SCAN+rVV10 run on monoclinic WMoS3Se in C2/m, monoclinic, freestanding sheet, number of layers: 1 (remark: doubtful) finished: electron affinity = 3.9 eV
rVV10 run on monoclinic Ge2PtS2Te2 in C2/m, monoclinic, freestanding sheet, number of layers: 1 finished: electron affinity = 5.2 eV
BEEF-vdW run on monoclinic Cd6SSe3Te2 in Pm, monoclinic, Bi on the Te site (site 1 of 2), substituted fraction x = 1/8 (remark: doubtful) finished: total magnetization of the cell = 0.450 μB, largest atomic spin magnetic moment = 0.076 μB
rVV10 run on trigonal HfTaSe3Te in P3m1, trigonal, As on the Te site, substituted fraction x = 1/4 finished: average DOS within approximately ±0.4 eV of the Fermi level = 0.376 states/eV per atom
DFT-r2SCAN run on rhombohedral Ca2AgO6I in R3, rhombohedral, neutral I self-interstitial, supercell size: 30 atoms, reference: pure elements finished: defect formation energy = 3.4 eV
HISS run on TiGaAl in I41/amd finished: average DOS within approximately ±0.4 eV of the Fermi level = 0.301 states/eV per atom
vdW-DF3-opt2 run on monoclinic Pd2Te3Se in P21, monoclinic finished: calculated HOMO-LUMO gap = 0.000 eV
DFT-PBEsol run on rhombohedral BaRhCu2 in R-3m, rhombohedral (remark: without LO-TO splitting) finished: ω_max(Γ) = 233 cm^-1
DFT-PBEsol run on CdHg4Te5 in Imm2, (100) surface, 6.9 Å film (remark: doubtful: the cells may differ in a second way, such as a distortion that only some of them made, so their differences needn't come from the stated change) finished: electron affinity = 4.1 eV
SG4 run on trigonal Cu2ZrAs2 in P-3m1, trigonal finished: average DOS within approximately ±0.4 eV of the Fermi level = 0.219 states/eV per atom
DFT-PBEsol run on monoclinic Ga4Al4N7As in Cm, monoclinic, neutral vacant N site (site 2 of 7), supercell size: 32 atoms finished: average DOS within approximately ±0.4 eV of the Fermi level = 0.084 states/eV per atom
DFT-r2SCAN run on (11-20) rhombohedral MgHg3SeTe3 surface in R3m, rhombohedral, 6.8 Å thin film finished: ionization potential = 5.4 eV
r2SCAN+SOC run on hexagonal Ti3AuN2 in P63/mmc, hexagonal, neutral vacant Au site, supercell size: 48 atoms finished: average DOS within approximately ±0.4 eV of the Fermi level = 0.560 states/eV per atom
DFT-PBEsol run on (010) monoclinic Cd3ZnSe3Te surface in Cm, monoclinic, 4.3 Å thin film finished: ionization potential = 5.8 eV
OFR2 run on tetragonal Ba2Pd4ZnAs3 in P-4m2, tetragonal, neutral Zn antisite on the As site (5-fold site), supercell size: 30 atoms, reference: pure elements (remark: doubtful: it includes the strain energy of another functional's geometry) finished: defect formation energy = 0.8 eV
DFT-PBEsol run on trigonal CsFeMo2O8 in P-3m1, trigonal, neutral vacant Mo site, supercell size: 36 atoms (remark: not the ground state) finished: calculated HOMO-LUMO gap = 0.258 eV
PET-OMAD-S (machine-learned potential) run on monoclinic InAlGaP2As in C2, monoclinic finished: E_f = -0.3 eV per atom
DFT-r2SCAN run on monoclinic Hf2NiGeSi in C2/m, monoclinic finished: average DOS within approximately ±0.2 eV of the Fermi level = 0.497 states/eV per atom
DFT-r2SCAN run on orthorhombic KH8N3 in C2221, orthorhombic, neutral vacant H site (site 1 of 4), supercell size: 48 atoms finished: total magnetization of the cell = 1 μB
DFT-PBEsol run on Fe3AlGe in R-3m, (10-11) surface, 16.8 Å film finished: workfunction = 4.5 eV
DFT-r2SCAN run on tetragonal Sr2La4Sn3O2 in I4/mmm, tetragonal finished: cell parameter a = 5.006 Å, lattice constant c = 26.43 Å
r2SCAN+D3(BJ)-ATM run on hexagonal CaLaPt4Sn2 in P-6m2, hexagonal, Sb on the Sn site, substituted fraction x = 1/8 finished: average DOS within approximately ±0.4 eV of the Fermi level = 0.470 states/eV per atom
rVV10 run on monoclinic Mo2SeTe3 in Cm, monoclinic, freestanding sheet, layer count 3 (remark: doubtful) finished: hole conductivity effective mass (directional harmonic mean) = 2.061 m0
MS0 run on tetragonal Mg2InBi in P4/mmm, tetragonal, Sb on the Bi site, substituted fraction x = 1/8 (remark: doubtful: it includes the strain energy of another functional's geometry) finished: ΔE_sub = -0.1 eV
DFT-HSE06 run on Rh4Ge3Si in Pm, As substituting for Ge (site 3 of 3), 1 in 12 finished: average DOS within approximately ±0.4 eV of the Fermi level = 0.280 states/eV per atom
DFT (LDA) run on CrAsTe in Pca21, (100) surface, 6.3 Å film finished: ionization potential = 5.1 eV
DFT-r2SCAN run on orthorhombic BaSrFeO4 in Cmcm, orthorhombic, neutral vacant Sr site, supercell size: 28 atoms, reference: pure elements finished: defect formation energy = 7.2 eV
DFT-PBEsol run on Hf6GaP2 in P-62m, (10-10) surface, 18.5 Å film finished: average DOS within approximately ±0.2 eV of the Fermi level = 0.654 states/eV per atom
PET-OMAD-S (machine-learned potential) run on cubic ZrPtCuAl in F-43m, cubic finished: E_f = -0.7 eV per atom
DFT-PBEsol run on tetragonal CaIr2In7 in I4/mmm, tetragonal, neutral vacant Ir site, supercell size: 30 atoms, reference: pure elements finished: defect formation energy = 0.5 eV
EAM (force field) run on (10-10) trigonal NiCuAl4 surface in P-3m1, trigonal, 7.3 Å thin film finished: surface energy σ = 1.2 J/m2
DFT-PBEsol run on hexagonal SrAu3Zn2 in P6/mmm, hexagonal, Li on the Zn site, Li doping level: 8.33% finished: average DOS within approximately ±0.4 eV of the Fermi level = 0.404 states/eV per atom